r2SCAN ΔSCF on r2SCAN+rVV10 geometries gives an O atom (bonded to C, and to 2 Hf of the surface) of intact adsorbed CO2 on bare (001) surface of monoclinic HfO$_2$ (θ = 0.95 nm⁻²) (remark: its lab check passed, but had no case like this; the surface is metastable, as it has a lower form) a binding energy E$_b$ of the oxygen 1s level with respect to the vacuum level of the surface without adsorbates (calibrated to one measured line) of 538.47 eV, a XPS chemical shift of O 1s from the substrate component of 2.42 eV, an initial-state O 1s chemical shift referenced to the substrate signal of 1.45 eV and a final-state contribution to the O 1s core-level shift relative to the substrate peak of 0.97 eV. r2SCAN ΔSCF on r2SCAN+rVV10 geometries predicts that a surface O atom (bonded to H and Si, and to Al of the adsorbate; 0.1 Å below the adsorbate-free surface's top heavy atom) beside the adsorbed product of the step O-AlEt2* + O3 → O-AlEt(OOOEt)* (earlier: AlEt3 monomer binds at O-H and loses Et as C2H6) on α-cristobalite SiO$_2$(101) surface with 4.9 single silanol groups per nm² (θ = 0.61 nm⁻²) (remark: its lab check passed, but had no case like this; the product may have lower forms) has a binding energy E$_b$ of the oxygen 1s level with respect to the vacuum level of the surface without adsorbates (calibrated to one measured line) of 539.93 eV, a XPS chemical shift of O 1s from the substrate component of 1.95 eV, an initial-state O 1s chemical shift referenced to the substrate signal of 1.67 eV and a final-state contribution to the O 1s core-level shift relative to the substrate peak of 0.28 eV. r2SCAN ΔSCF on r2SCAN+rVV10 geometries gives an O atom (bonded to Mo) of intact adsorbed MoO2Cl2 on pristine Si$_{0.5}$Ge$_{0.5}$(100) with buckled dimers in a p(2×2) arrangement (θ = 0.82 nm⁻²) (remark: its lab check passed, but had no case like this; one random arrangement of the alloy; at best metastable, as a reacted form is lower; less sure, as electrons probably drifted into a level that the hole pulls down) a binding energy E$_b$ of the oxygen 1s level with respect to the vacuum level of the surface without adsorbates (calibrated to one measured line) of 535.99 eV. PBEsol ΔSCF on r2SCAN+rVV10 geometries gives a surface O atom (bonded to H and 2 Al, and to Ga of the adsorbate; donating 2 H bonds to O; 0.1 Å above the adsorbate-free surface's top heavy atom) beside the adsorbed product of the step O-H* + GaEt3 → O-GaEt2* + C2H6 on (0001)-oriented α-Al$_2$O$_3$ with its surface hydroxylated to 15.3 bridging OH per nm² (θ = 0.73 nm⁻²) (remark: its lab check passed, but had no case like this; the product may have lower forms) a binding energy E$_b$ of the oxygen 1s level with respect to the vacuum level of the surface without adsorbates (calibrated to one measured line) of 536.20 eV and a XPS chemical shift of O 1s from the substrate component of 1.86 eV. r2SCAN ΔSCF on r2SCAN+rVV10 geometries gives a surface O atom (bonded to 2 Ru, and to Si of the adsorbate; 0.5 Å above the adsorbate-free surface's top heavy atom) beside intact adsorbed SiF2 on (2×2)-O_hcp/Ru(0001) at θ_O = 0.25 (θ = 0.99 nm⁻²) (remark: its lab check passed, but had no case like this; a bond of the surface opens) an O 1s binding energy (referenced to the Fermi level, calibrated to one measured line) of 530.03 eV. RPBE ΔSCF on r2SCAN+rVV10 geometries gives an O atom (bonded to N) of intact adsorbed NO on bare Cu(100) (coverage 0.99 per nm²) an O 1s binding energy (referenced to the Fermi level, calibrated to one measured line) of 530.13 eV. HSE06 ΔSCF on r2SCAN+rVV10 geometries gives an O atom (bonded to H and C, and to Zn of the surface; donating an H bond to O) of intact adsorbed EtOH on pristine wurtzite ZnO(10-10) (θ = 0.75 nm⁻²) a binding energy E$_b$ of the oxygen 1s level with respect to the vacuum level of the surface without adsorbates (calibrated to one measured line) of 537.92 eV and a XPS chemical shift of O 1s from the substrate component of 2.55 eV. r2SCAN ΔSCF on r2SCAN+rVV10 geometries gives an O atom (bonded to C, and to Al of the surface; O-C 1.21 Å, O-surface Al 1.87 Å; one of 2 alike) of intact adsorbed W(CO)6 on bare AlN(10-10) (coverage 1.08 per nm²) (remark: its lab check passed, but had no case like this; at best metastable, as a reacted form is lower; a bond of the surface opens) a binding energy E$_b$ of the oxygen 1s level with respect to the vacuum level of the surface without adsorbates (calibrated to one measured line) of 538.04 eV. HSE06 ΔSCF on r2SCAN+rVV10 geometries gives a surface O atom (bonded to 2 Cu, and to Si of the adsorbate; level with the adsorbate-free surface's top heavy atom) beside reacted SiH2(NEt2)2 (split into C8H21N2Si (on Cu and O) and H (on Cu)) on clean Cu$_2$O(111) surface (θ = 0.81 nm⁻²) (remark: its lab check passed, but had no case like this; another termination may be more stable; the surface is metastable, as it has a lower form; includes a rearrangement of the slab; other products may be lower) a binding energy E$_b$ of the oxygen 1s level with respect to the vacuum level of the surface without adsorbates (calibrated to one measured line) of 536.30 eV and a XPS chemical shift of O 1s from the substrate component of 0.63 eV. PBEsol ΔSCF on r2SCAN+rVV10 geometries gives an O atom (bonded to C and Si; one of 2 alike) of intact adsorbed Si(OEt)4 on beta-Si$_3$N$_4$ (0001) (clean surface) (θ = 0.67 nm⁻²) (remark: its lab check passed, but had no case like this; the surface is metastable, as it has a lower form; partly dissociated, with a bond stretched by over 18%) a binding energy E$_b$ of the oxygen 1s level with respect to the vacuum level of the surface without adsorbates (calibrated to one measured line) of 537.89 eV. PBEsol ΔSCF on r2SCAN+rVV10 geometries gives a surface O atom (bonded to 2 Zr, and to Ti of the adsorbate; level with the adsorbate-free surface's top heavy atom; one of 2 alike) beside reacted TiI4 (split into I3Ti (on O and Zr) and I (on Zr)) on bare (-111) surface of monoclinic ZrO$_2$ (θ = 0.75 nm⁻²) (remark: its lab check passed, but had no case like this; other products may be lower) a binding energy E$_b$ of the oxygen 1s level with respect to the vacuum level of the surface without adsorbates (calibrated to one measured line) of 535.59 eV and a XPS chemical shift of O 1s from the substrate component of 0.25 eV. HSE06 ΔSCF on r2SCAN+rVV10 geometries predicts that an O atom (in C5H5MgO3; bonded to 2 O) of the adsorbed product of the step O-Mg(C5H5)* + O3 → O-Mg(C5H5O3)* (earlier: MgCp2 binds at O-H and loses Cp as CpH) on MgO(111) (hydroxylated, bridging OH: 13.1 nm⁻²) (θ = 1.09 nm⁻²) (remark: its lab check passed, but had no case like this; the product may have lower forms; less sure, as electrons probably drifted into a level that the hole pulls down) has a binding energy E$_b$ of the oxygen 1s level with respect to the vacuum level of the surface without adsorbates (calibrated to one measured line) of 537.27 eV and a XPS chemical shift of O 1s from the substrate component of 5.18 eV.